Calculated properties

Task: estimate the r2SCAN-L result for rhombohedral Rb₄SnP₂ in R3̄m, #166.
Answer: average DOS within approximately ±0.2 eV of the Fermi level 1.238 states/eV per atom

Q: What does HSE06 give for WIrCuAl3 in P2/m?
A: The average DOS within approximately ±0.2 eV of the Fermi level is 0.352 states/eV per atom.